Within r2SCAN with HSE06 band edges, an aluminum atom occupying a titanium lattice site in TiCuNaS3 (#62) (at the defect's most favorable μ limit) (remark: further charges may be stable) is found to have a ΔHf (EF = E_VBM + Eg/2) of 0.64 eV. Within r2SCAN with HSE06 band edges, a magnesium atom occupying a lanthanum lattice site in PdZnLa2O6 (#14) (in equilibrium with the competing phases the host would decompose into) is found to have a ΔHf (EF = E_VBM + Eg/2) of 2.45 eV. A fluorine atom occupying an oxygen lattice site in PtP2O6 (#53) (Wyckoff position 8i (0.11, 0.26, 0.83), at the chemical potential limit that most favours the defect) was studied in r2SCAN with HSE06 band edges, where its ΔHf (EF = E_VBM + Eg/2) equals 1.67 eV. A titanium atom occupying a carbon lattice site in Si2CN4 (#41) (in equilibrium with the competing phases the host would decompose into) was studied in r2SCAN with HSE06 band edges, where its ΔHf (EF = E_VBM + Eg/2) equals 3.89 eV.